First-principles data

rigid-ion Morse (force field) gives pyrite-type SnO2 in Pa-3 (under uniaxial strain of +0.5% in the [111] direction) a strain-induced change in total energy of 0.264 meV/atom and a σ (uniaxial, tension positive) of 1.531 GPa.
HSE12s predicts that cubic BaCaAuAs in F-43m (fixed BaCaAuSb cell) has a theoretical minimum direct energy gap of 1.128 eV.
DFT-r2SCAN gives YCuOTe in P4/nmm a density ρ of 6.605 g/cc, a mean nearest-neighbour distance of 2.454 angstrom, a unit-cell parameter a of 3.982 angstrom, a lattice constant c of 9.386 angstrom and an average Y-site bond length (4 nearest neighbors) of 2.260 angstrom.
DFT-r2SCAN predicts that orthorhombic Ga3BP3As in Amm2 (fixed Ga3BP3Sb cell) (remark: doubtful) has a static dielectric constant ε_0 of 12.
DFT-PBEsol predicts that monoclinic GaNbO4 in C2/m ((001) biaxial strain, ε = +0.75%) has a static dielectric constant ε_0 of 17.
DFT-HSE06 gives monoclinic Mg2V2O7 in C2/m ((100) biaxial strain, ε = -1%) a theoretical minimum direct energy gap of 4.293 eV.
rev-vdW-DF2 gives ZnP2Te in R3m a volume per atom of 22 A^3/atom.
DFT-r2SCAN predicts that trigonal Al3As2Sb in P3m1 has an electron effective mass of 0.21 m0.
LAK predicts that NiPt4Al5 in P4/mmm has a theoretical bandgap of 0.0 eV.
DFT (LDA) predicts that hexagonal YPdP in P6_3/mmc ((0001) biaxial strain, ε = +2%) has a volume per atom of 18 A^3/atom.
vdW-DF2 predicts that hexagonal La2InN in P6_3/mmc (remark: doubtful: it includes the strain energy of another functional's geometry) has a heat of formation of -0.8 eV/atom.
DFT-HSE06 predicts that monoclinic Sc2CuAgSe4 in Cm has a Cu–neighbour distance averaged over the 5 closest atoms of 2.609 angstrom and an Ag–neighbour distance averaged over the 5 closest atoms of 2.668 angstrom.
HISS predicts that tetragonal YLuPAsO8 in I-4m2 has a theoretical bandgap of 7.5 eV.
DFT-PBEsol gives AlScIn2N4 in C2/m a volume per atom of 11 A^3/atom.
DFT-r2SCAN predicts that tetragonal AuSn2In in P4/mmm has a density of states N(E) averaged over approximately E_F ± 0.2 eV of 0.384 states/eV per atom, an intraband plasma frequency ω_p (isotropic average) of 8.782 eV, a Drude ħω_p (ab-plane component) of 8.769 eV, a ħω_p,c of 8.806 eV, a mean ρ_0 × λ over crystal directions of 8.899 10⁻¹⁶ Ω m² and a resistivity–mean free path product in the basal plane of 8.825 10⁻¹⁶ Ω m².
rVV10 predicts that trigonal Ca2MnI6 in P-31m (remark: doubtful) has a hole conductivity effective mass (directional harmonic mean) of 0.945 m0.